Simulation summary

1. β-Si3N4(0001) facet functionalized with F at 6.0/nm² and NH at 6.0/nm², ligand transfer F* + HBr → Br* + HF, which hands Br to a top Si atom (originally bonded to 3 N and 1 F), 1.50 nm² cell: rev-vdW-DF2//r2SCAN+rVV10 (remark: not checked against measurements) binding energy of the reactant on the surface before reaction (negative if bound) -0.21 eV, ΔE_rxn (separated reactants → separated products) 0.66 eV, reaction energy from the separated reactants to the adsorbed products, before desorption 0.45 eV, reaction energy of the product desorption step 0.21 eV